compound  symmetry  system  functional  remark  result
Mg2SiO4  No. 164  Au replacing Si, 1 in 6  RS-DDH  -  theoretical energy of the lowest unoccupied state relative to the highest occupied state 4.578 eV; total spin magnetic moment of the cell 1 Bohr magnetons; largest local spin magnetic moment μ_spin 0.737 Bohr magnetons
AlNi4Ge  No. 26  neutral antisite Al on the Ge sublattice, 24-atom cell, from the pure elements  LDA  doubtful: it includes the strain energy of another functional's geometry  formation enthalpy -0.63 eV
LaZnPO  P4/nmm  (100) surface, 10.0 Å film  MACE-MPA-0 (machine-learned potential)  -  surface energy 0.90 J/m2
B3 BeSe  -  Sn replacing Be, 1 in 16  vdW-DF3-opt1  doubtful: it includes the strain energy of another functional's geometry  ΔE_sub 3.49 eV
SnGe  P3m1  -  PBEsol  -  mean density of states in a window of roughly ±0.4 eV centred on E_F 0.142 states/eV per atom
Bi3Sr4Ba2O2  No. 139  -  MACE-MPA-0 (machine-learned potential)  -  mean atomic volume 33.6 A^3/atom
AlV15  No. 221  -  AM05  -  mean density of states in a window of roughly ±0.4 eV centred on E_F 1.460 states/eV per atom
(100) Ru2LaGeP surface  No. 107  6.2 Å film  LDA  doubtful: it includes the strain energy of another functional's geometry  surface energy 2.08 J/m2
FeIr3Rh12  P4/mmm  -  vdW-DF  -  mean density of states in a window of roughly ±0.4 eV centred on E_F 1.253 states/eV per atom; spin polarisation near the Fermi level 3.11 %; largest local spin magnetic moment μ_spin 2.987 Bohr magnetons
Ru6CoAg  P4/mmm  Zn substituting for Ag, 1 in 4  mBEEF  doubtful: it includes the strain energy of another functional's geometry  ΔE_sub -1.32 eV
Al4CoRh2  No. 123  -  HSE06  -  mean density of states in a window of roughly ±0.4 eV centred on E_F 0.294 states/eV per atom
KCuCl2  R-3m  (11-20) surface, 9.7 Å film  HSE06  -  E_vac − E_VBM 6.52 eV
Ga5In3Se5S3  No. 156  P replacing Se (site 5 of 5), 1 in 15  r2SCAN+D3(BJ)  -  ΔE_sub 2.14 eV
(100) SnV7 surface  No. 139  8.5 Å film  r2SCAN+SOC  -  mean density of states in a window of roughly ±0.2 eV centred on E_F 1.328 states/eV per atom
Rh6VZr  No. 123  Mo replacing vanadium, 1 in 4  PBEsol  -  ΔE_sub 0.40 eV
(10-10) Cu2Nb surface  No. 191  11.0 Å film  r²SCAN  -  electron work function 5.13 eV